## Ca1 Mg6 Y2 [No. 191]
r²SCAN results
⟨q_Bader⟩(Ca): 1.18 e
⟨q_Bader⟩(Y): 0.98 e

## Al3 Ge2 Hf3 Ir1 [No. 189]
r²SCAN results
calculated band-gap energy: 0.00 eV

## Na2CeYS4 [P2/m]
r²SCAN results
distance between the nearest yttrium and sulfur atoms: 2.76 angstrom
distance between the nearest cerium and sulfur atoms: 2.84 angstrom
distance between the nearest sodium and sulfur atoms: 2.91 angstrom

## Fe1 P1 S1 [No. 10]
r²SCAN results
volume-specific absorption cross-section σ_abs/V of a small sphere in H₂O (400–700 nm): 6.3 μm²/μm³
volume-specific absorption cross-section σ_abs/V of a small sphere in H₂O (700–1350 nm): 2.0 μm²/μm³